First-principles data

freestanding HfO2 membrane with (001) faces and 6 cation layers, derived from the monoclinic P21/c polymorph, 2×1 cell, bare, doped with 1 Ta for Hf and 1 N for O per 53 Å² cell, dopants in the outermost cation layer; one-shot HSE06 on r²SCAN+rVV10 orbitals and geometries (remark: not checked against measurements); solution energy for uptake of monoclinic TaON and release of monoclinic HfO2: -0.100 eV per Ta